Simulation summary

According to DFT-PBEsol, TiRuO4 in P21/c (at 10 GPa) has a largest Ti–ligand distance in the first coordination shell of 2.011 Å and a relative change in volume ΔV/V0 of -3.325 %.
According to DFT (r2SCAN), TiMoVN3 in Imm2 (at 9 GPa) has a largest Ti–ligand distance in the first coordination shell of 2.094 Å and a relative change in volume ΔV/V0 of -2.668 %.
At the DFT-PBEsol level, TiTaCo2Al8 in Imm2 (+2% biaxial strain in the (001) plane) shows a largest Ti–ligand distance in the first coordination shell of 3.055 Å and a relative change in the (001) interplanar spacing of -1.607 %.
According to DFT-PBE, NbTiSiGe in Pmmm (at 2.5 GPa) has a largest Ti–ligand distance in the first coordination shell of 2.972 Å and a relative change in volume ΔV/V0 of -1.789 %.
According to PBE+D3(BJ), Hf3TiTe8 in P2/m (+1.5% biaxial strain in the (001) plane) has a largest Ti–ligand distance in the first coordination shell of 2.798 Å and a relative change in the (001) interplanar spacing of -0.680 %.
According to DFT-PBE, Fe2TiO5 in Cmc21 has a largest Ti–ligand distance in the first coordination shell of 2.099 Å.
At the DFT-PBEsol level, TiSi2O6 in C2 (-0.8% biaxial strain in the (001) plane) shows a largest Ti–ligand distance in the first coordination shell of 1.809 Å.
At the DFT-PBEsol level, Ti3SiSe8 in C2/m (-1.6% biaxial strain in the (100) plane) shows a largest Ti–ligand distance in the first coordination shell of 2.554 Å and a relative change in the (100) interplanar spacing of 1.561 %.